formula  case  functional  remark  result
elementary step CH3CH* → CH2CH* + H* on the Si-terminated (210) surface of TiSi (cell with b < c < a)  -  optB88-vdW//rev-vdW-DF2  not checked against measurements  ΔE_r (each adsorbed species calculated separately) 0.40 eV
HfO2 on In3GaZn2O8 (both amorphous)  Zn atom (bonded to 4 O at 1.96 to 2.00 Å and 1 Ag at 2.59 Å; bonded to the added Ag; 2.7 Å into the amorphous In3GaZn2O8 from the interface) at interstitial Ag (charge +1; 0.5 Å into the amorphous In3GaZn2O8 from the interface) in a stack  r²SCAN ΔSCF on HSE06 geometries  atoms' shifts narrowly missed their lab check; one small model of the interface; includes a wider rearrangement of the stack; atoms move off their sites  Zn 2p core-electron binding energy shift (ΔCEBE), zeroed at the interior average of the amorphous In3GaZn2O8 film without the defect 0.40 eV
EtI adsorbed on amorphous SiO2 with 4.1 OH per nm²  coverage 0.69 per nm², intact  HSE06-D3//r²SCAN+rVV10  the same calculation in r2SCAN+rVV10 missed its lab check; one small patch, and a learned potential made the glass; the surface is metastable, as it has a lower form  adsorbate binding energy E_b (more negative = stronger binding) -0.89 eV
amorphous Al2O3 with 7.2 F atoms/nm²  C atom (bonded to 2 H, C and Al; one of 2 alike) of intact adsorbed AlEt3, coverage 0.90 per nm²  PBEsol ΔSCF on r²SCAN+rVV10 geometries  not checked against measurements; one small patch, and a learned potential made the glass; the surface is metastable, as it has a lower form; partly dissociated, with a bond stretched by over 18%; a bond of the surface opens  C 1s binding energy minus that of C with bonds to 2 H, C and Al in triethylaluminium vapour 0.24 eV